| formula | space group | method | result |
|---|---|---|---|
| Ba2Mg4Ge3Bi | P-4m2 | r²SCAN | average atomic basin volume of barium from Bader analysis 29.1 Å3; average atomic basin volume of magnesium from Bader analysis 7.9 Å3; average atomic basin volume of germanium from Bader analysis 44.1 Å3; average atomic basin volume of bismuth from Bader analysis 41.8 Å3 |
| Mg3MnCo2 | Fd-3m | r²SCAN | relative change in magnetic moment per unit volumetric strain, (dM/M)/(dV/V) 1.33; bulk modulus −V(∂P/∂V) 57.8 GPa |
| C10H16ClN3O3 | P-1 | r2SCAN+rVV10 | computed band gap 1.93 eV |
| Ba2Ca3Pd4 | P2_1/c | r²SCAN | N_5d(EF) of Ba in states/(eV·Ba atom) 0.49; N_3d(EF) of Ca in states/(eV·Ca atom) 0.29; N_4d(EF) of Pd in states/(eV·Pd atom) 0.074 |